First-principles data

SevenNet-0 (machine-learned potential) run on TaTiCo4Al10 (#12) finished: mean atomic volume = 14.0 Å³ per atom
DFT-PBEsol run on Hf3PtSe8 (#12), neutral selenium vacancy defect (site 3 of 4), 36 atoms per supercell (remark: doubtful) finished: M_tot per cell = 0.000 μB
PET-OMat-S (machine-learned potential) run on Hf10Ga6C (P-31m) finished: mean atomic volume = 18.6 Å³ per atom
DFT (r2SCAN) run on (001) TaVB3 surface (#63), 9.1 Å slab finished: mean distance to the closest neighbouring atom = 1.983 angstrom, separation of the film's two opposite outermost atomic planes = 7.727 angstrom, closest atom–atom distance = 1.728 angstrom
BEEF-vdW run on Hg2NiTeO6 (#148) (remark: not the ground state) finished: max. atomic spin moment m_s = 1.589 μB
AM05 run on CdSn3Se4 (#123), bismuth incorporated on the tin sublattice (site 2 of 2), substituted fraction x = 1/12 finished: N(E) within ~0.4 eV of E_F = 0.170 states/eV per atom
rev-vdW-DF2 run on MgSc2Hf (#123) finished: N(E) within ~0.2 eV of E_F = 1.120 states/eV per atom, average v_F = 2.068 10⁵ m/s
WC run on (010) In3PSb2 surface (#8), 6.7 Å slab finished: computed min. direct gap = 0.560 eV
PBEsol+D3(BJ) run on (110) AgZnGa surface (#107), 12.2 Å slab finished: vacuum work function = 4.36 eV
WC run on (100) ZnO surface (#87), 8.2 Å slab finished: CBM depth below vacuum = 4.20 eV; vs experiment: ZnO (P63mc): electron affinity 4.35 eV (approximate)
hybrid DFT (HSE06) run on (010) Si2CGe surface (#8), 8.3 Å slab finished: computed min. direct gap = 1.132 eV
hybrid DFT (HSE06) run on CuSnSb (#216), zinc incorporated on the copper sublattice, substituted fraction x = 1/8 finished: computed occupied-unoccupied gap = 0.000 eV
HSE06+D3(BJ) run on VPt3S3Se5 (#8), nitrogen incorporated on the sulfur sublattice (site 1 of 3), doped with 16.7% nitrogen finished: M_tot per cell = 1.599 μB, max. atomic spin moment m_s = 1.266 μB
hybrid DFT (HSE06) run on (100) Ga2BN3 surface (#44), 5.9 Å slab finished: CBM depth below vacuum = 2.98 eV
r2SCAN+rVV10 run on (110) CoPt2Ni surface (#25), 6.5 Å slab finished: net magnetization = 0.97 μ_B/atom
TASK run on Ga3AlPAs3 (P3m1), neutral Ga vacancy (next to 3 As and 1 P), 32-atom cell (remark: doubtful: the moment doesn't fit the electron count, so bands are partly filled on this k-mesh) finished: M_tot per cell = 1.111 μB, max. atomic spin moment m_s = 0.287 μB
vdW-DF2 run on IrSn4 (#12), neutral tin vacancy defect, 30 atoms per supercell finished: N(E) within ~0.4 eV of E_F = 0.449 states/eV per atom
WC run on (111) Rb2NbCl6 surface (#225), 5.7 Å slab finished: N(E) within ~0.2 eV of E_F = 1.283 states/eV per atom
AM05 run on CdHgGeSe4 (#82), neutral mercury vacancy defect, 35 atoms per supercell finished: M_tot per cell = 2 μB, max. atomic spin moment m_s = 0.416 μB
rev-vdW-DF2 run on MgLa2Ge2 (#127), neutral antisite lanthanum on the magnesium sublattice, 30-atom simulation cell, with respect to the elemental phases (remark: doubtful: it includes the strain energy of another functional's geometry) finished: formation energy = 0.39 eV
HISS run on MgSn5Te6 (C2/m), (010) surface, 19.8 Å film finished: E_vac − E_VBM = 4.86 eV
r2SCAN+rVV10 run on Cu2HgSnS4 (#121), cobalt incorporated on the mercury sublattice, substituted fraction x = 1/4 finished: M_tot per cell = 3 μB, max. atomic spin moment m_s = 2.319 μB
hybrid DFT (HSE06) run on Al4PAs3 (Pmn21), neutral As vacancy (site 3 of 3), 32-atom cell, from the pure elements (remark: doubtful: it includes the strain energy of another functional's geometry) finished: formation energy = 4.50 eV
hybrid DFT (HSE06) run on NbRhCo4 (#216), neutral hydrogen at an interstitial site, 24 atoms per supercell finished: N(E) within ~0.4 eV of E_F = 0.317 states/eV per atom, degree of spin polarisation around E_F = -38.00 %, M_tot per cell = 30.6 μB, max. atomic spin moment m_s = 2.131 μB